Computed values

At the vdW-DF2 level, ordered Hf0.25Zr0.75InN2 (I4mm, #107) (remark: doubtful: it includes the strain energy of another functional's geometry) shows a ΔH_mix relative to HfInN2 (P4/nmm) and ZrInN2 (P4/nmm) of -1.124 meV/atom.